| Formula | Space group | Case | Functional | m_Zn at the TS [μ_B] | Saddle-point relaxation volume [Å³] | Shortest Zn–N separation in the transition-state geometry [angstrom] | Shortest Zn–Ti separation in the transition-state geometry [angstrom] |
|---|---|---|---|---|---|---|---|
| Ti2N | P42/mnm | Zn migration by the vacancy mechanism, on Ti's site, paired with a vacancy of Ti | r2SCAN | 0.01 | -1.1 | 2.20 | 2.69 |